Within r²SCAN, the metal atom (of those within 4 Å) whose 1s level changes most at an O vacancy (charge +2) in low-density a-InGaZnO4 model with ρ = 5.24 g·cm⁻³ (remark: such values missed their lab check; a learned potential made the glass; some sites aren't minima in HSE06; most sites include a lasting rearrangement of the glass) is found to have a mean absolute ⁶⁷Zn quadrupolar coupling constant C_Q over 20 sites where that atom is Zn of 40.3 MHz, a minimum magnitude of the ⁶⁷Zn quadrupolar coupling constant C_Q over 20 sites where that atom is Zn of 13.3 MHz, an unsigned ⁶⁷Zn QCC (C_Q), max. over 20 Zn sites of 57.5 MHz, a 1σ width of the distribution of zinc-67 quadrupolar coupling (C_Q) magnitudes over 20 Zn sites of 14.2 MHz, a size of the quadrupole coupling C_Q of ⁶⁷Zn (mean over the 11 sites where it's bonded to 3 O) of 50.8 MHz and a size of the quadrupole coupling C_Q of ⁶⁷Zn (mean over the 9 sites where it's bonded to 4 O) of 27.4 MHz.
Within r²SCAN, the nearest metal to an H on metal at interstitial H (charge -1) in amorphous mixed oxide of indium, gallium and zinc in the atomic proportions 2:1:2 (remark: such values missed their lab check; a learned potential made the glass; some sites include a lasting rearrangement of the glass; most sites probably have a lower form) is found to have a mean absolute ⁶⁷Zn quadrupolar coupling constant C_Q over 9 sites where that atom is Zn of 19.4 MHz, a minimum magnitude of the ⁶⁷Zn quadrupolar coupling constant C_Q over 9 sites where that atom is Zn of 9.9 MHz, an unsigned ⁶⁷Zn QCC (C_Q), max. over 9 Zn sites of 37.5 MHz and a 1σ width of the distribution of zinc-67 quadrupolar coupling (C_Q) magnitudes over 9 Zn sites of 7.6 MHz.